bixbyite In2O3 in Ia-3, Br on O's site, charge +2, spin 1/2, about C1 symmetry, nucleus: O with 4 In at 2.27 to 2.54 Å and 1 Br at 2.36 Å, with the most spin by DD-PBE0 on HSE06 geometries → isotropic hyperfine interaction with the oxygen-17 nucleus -63.9 MHz, axial component of the ¹⁷O hyperfine tensor, (A∥ − A_iso)/2 -99.0 MHz, eQV_zz/h at the ¹⁷O nucleus -10.4 MHz, site spin magnetisation (Voronoi-cell integration) 0.620 electrons
ZrSiO4 in I41/amd, N-La pair (NO–LaZr), charge 0, spin 1, about Cs symmetry, nucleus: O with 1 Si at 1.58 Å, 1 Zr at 2.15 Å and 1 La at 2.47 Å, 2.67 Å from the atom with the most spin by PBEsol on HSE06 geometries (remark: the ground state is unsure) → isotropic hyperfine interaction with the oxygen-17 nucleus 0.11 MHz, axial component of the ¹⁷O hyperfine tensor, (A∥ − A_iso)/2 -2.15 MHz, eQV_zz/h at the ¹⁷O nucleus -2.95 MHz, site spin magnetisation (Voronoi-cell integration) 0.045 electrons
α-quartz SiO2, Na-Al pair (Na_i–Al_Si), charge -1, spin 1/2, about C1 symmetry, nucleus: O with 2 Si at 1.59 to 1.73 Å and 1 Na at 2.43 Å, 1.73 Å from the atom with the most spin by DD-PBE0 on HSE06 geometries (remark: this charge is never the stable one) → isotropic hyperfine interaction with the oxygen-17 nucleus -24.3 MHz, axial component of the ¹⁷O hyperfine tensor, (A∥ − A_iso)/2 -2.66 MHz, eQV_zz/h at the ¹⁷O nucleus -5.18 MHz, site spin magnetisation (Voronoi-cell integration) 0.021 electrons
baddeleyite (ZrO2), Zr-site Ag (AgZr), charge +2, spin 1/2, about C1 symmetry, nucleus: O with 1 Ag at 2.06 Å and 3 Zr at 2.19 to 2.38 Å, 2.72 Å from the atom with the most spin by r2SCAN on HSE06 geometries (remark: a lower, rearranged state exists; in a test radical the isotropic part was over 25% off the all-electron value) → isotropic hyperfine interaction with the oxygen-17 nucleus -5.08 MHz, axial component of the ¹⁷O hyperfine tensor, (A∥ − A_iso)/2 -5.20 MHz
alpha-Al2O3 in R-3c, Hf-Hf pair (HfAl–HfAl), charge +1, spin 1/2, about D3 symmetry, nucleus: O with 4 Al at 1.81 to 1.98 Å, 4.49 Å from the atom with the most spin, mean of 6 alike by PBEsol on HSE06 geometries → isotropic hyperfine interaction with the oxygen-17 nucleus -1.42 MHz, axial component of the ¹⁷O hyperfine tensor, (A∥ − A_iso)/2 -0.27 MHz, eQV_zz/h at the ¹⁷O nucleus 2.40 MHz, site spin magnetisation (Voronoi-cell integration) 0.002 electrons
monoclinic HfO2 in P21/c, Ir on Hf's site, charge -2, spin 1/2, about C1 symmetry, nucleus: O with 1 Ir at 1.99 Å and 3 Hf at 2.11 to 2.25 Å, 1.99 Å from the atom with the most spin by PBEsol on HSE06 geometries (remark: this charge is never the stable one) → isotropic hyperfine interaction with the oxygen-17 nucleus -4.91 MHz, axial component of the ¹⁷O hyperfine tensor, (A∥ − A_iso)/2 -10.7 MHz, eQV_zz/h at the ¹⁷O nucleus -2.56 MHz, site spin magnetisation (Voronoi-cell integration) 0.075 electrons
cubic Y2O3 in Ia-3, Co on Y's site, charge +2, spin 3, on the Y site with 6 O at a mean 2.28 Å, about C1 symmetry, nucleus: O with 4 Y at 2.20 to 2.37 Å, 5.39 Å from the atom with the most spin by PBEsol on HSE06 geometries (remark: a lower, rearranged state exists) → isotropic hyperfine interaction with the oxygen-17 nucleus -1.45 MHz, axial component of the ¹⁷O hyperfine tensor, (A∥ − A_iso)/2 -2.53 MHz, eQV_zz/h at the ¹⁷O nucleus 1.17 MHz, site spin magnetisation (Voronoi-cell integration) 0.101 electrons
argutite (GeO2), Ge-site Ir (IrGe), charge 0, spin 1/2, about D2h symmetry, nucleus: O with 3 Ge at 1.86 to 1.92 Å, 3.47 Å from the atom with the most spin, mean of 4 alike by r2SCAN on HSE06 geometries (remark: in a test radical the isotropic part was over 25% off the all-electron value) → isotropic hyperfine interaction with the oxygen-17 nucleus 0.87 MHz, axial component of the ¹⁷O hyperfine tensor, (A∥ − A_iso)/2 0.31 MHz
β-Ga2O3 in C2/m, Sr on Ga's site, charge +2, spin 3/2, on the Ga site with 6 O at a mean 2.00 Å, about Cs symmetry, nucleus: O with 3 Ga at 1.87 to 2.09 Å, 2.33 Å from the atom with the most spin, mean of 2 alike by DD-PBE0 on HSE06 geometries (remark: a lower, rearranged state exists; a state with opposed spins is lower; the ground state is unsure) → isotropic hyperfine interaction with the oxygen-17 nucleus -26.0 MHz, axial component of the ¹⁷O hyperfine tensor, (A∥ − A_iso)/2 -20.2 MHz, eQV_zz/h at the ¹⁷O nucleus -3.83 MHz, site spin magnetisation (Voronoi-cell integration) 0.371 electrons
ordered Hf0.5Zr0.5O2 in Pc, W-C pair (WHf–CO), polar orthorhombic phase, Hf and Zr in alternate (001) planes, charge +1, spin 1/2, on the O site with 2 Hf and 1 Zr at a mean 2.11 Å, about C1 symmetry, nucleus: O with 1 Hf at 2.14 Å, 2 Zr at 2.17 to 2.30 Å, 1 W at 2.18 Å and 1 O at 2.44 Å, 2.59 Å from the atom with the most spin by r2SCAN on HSE06 geometries (remark: this charge is never the stable one; in a test radical the isotropic part was over 25% off the all-electron value) → isotropic hyperfine interaction with the oxygen-17 nucleus -35.0 MHz, axial component of the ¹⁷O hyperfine tensor, (A∥ − A_iso)/2 -11.2 MHz
MgO in Fm-3m, Li on Mg's site next to Na on Mg's site, charge 0, spin 1, about C2v symmetry, nucleus: O with 6 Mg at 2.10 to 2.17 Å, 2.73 Å from the atom with the most spin, mean of 2 alike by DD-PBE0 on HSE06 geometries (remark: HSE06, which gave the structure, may spread the hole too far) → isotropic hyperfine interaction with the oxygen-17 nucleus -8.11 MHz, axial component of the ¹⁷O hyperfine tensor, (A∥ − A_iso)/2 -9.26 MHz, eQV_zz/h at the ¹⁷O nucleus -2.20 MHz, site spin magnetisation (Voronoi-cell integration) 0.107 electrons
4H-SiC, O-Si pair (O_i–Si_C), 4H polytype, charge -1, spin 1/2, on the hexagonal site of C, about Cs symmetry, nucleus: O with 4 Si at 1.82 to 1.90 Å, part of the defect, 1.82 Å from the atom with the most spin by HSE06 (remark: this charge is never the stable one) → isotropic hyperfine interaction with the oxygen-17 nucleus -85.8 MHz, axial component of the ¹⁷O hyperfine tensor, (A∥ − A_iso)/2 -24.8 MHz, eQV_zz/h at the ¹⁷O nucleus -5.05 MHz, η 0.18, site spin magnetisation (Voronoi-cell integration) 0.141 electrons, s-orbital spin population in the atom's PAW sphere 0.010 electrons
rutile TiO2 in P42/mnm, F-Al pair (FO–AlTi), charge -1, spin 1/2, about C1 symmetry, nucleus: O with 3 Ti at 1.88 to 2.03 Å, 2.03 Å from the atom with the most spin, mean of 2 alike by HSE06 → isotropic hyperfine interaction with the oxygen-17 nucleus 5.93 MHz, axial component of the ¹⁷O hyperfine tensor, (A∥ − A_iso)/2 -2.62 MHz, eQV_zz/h at the ¹⁷O nucleus 1.34 MHz, η 0.88, site spin magnetisation (Voronoi-cell integration) 0.015 electrons, s-orbital spin population in the atom's PAW sphere -0.001 electrons
hexagonal La2O3 in P-3m1, O-Si pair (O_i–Si_La), charge 0, spin 1/2, about C1 symmetry, nucleus: O with 1 Si at 1.65 Å and 3 La at 2.59 to 3.15 Å, part of the defect, 2.2 Å from the atom with the most spin by PBEsol on HSE06 geometries (remark: this charge is never the stable one) → isotropic hyperfine interaction with the oxygen-17 nucleus -45.8 MHz, axial component of the ¹⁷O hyperfine tensor, (A∥ − A_iso)/2 -62.9 MHz, eQV_zz/h at the ¹⁷O nucleus -5.43 MHz, site spin magnetisation (Voronoi-cell integration) 0.398 electrons
zircon-type HfSiO4, N-N pair (NO–NO), charge -1, spin 1/2, about C1 symmetry, nucleus: O with 1 Si at 1.62 Å and 2 Hf at 2.18 to 2.23 Å, 2.85 Å from the atom with the most spin by DD-PBE0 on HSE06 geometries (remark: this charge is never the stable one) → isotropic hyperfine interaction with the oxygen-17 nucleus -8.06 MHz, axial component of the ¹⁷O hyperfine tensor, (A∥ − A_iso)/2 -2.56 MHz, site spin magnetisation (Voronoi-cell integration) 0.013 electrons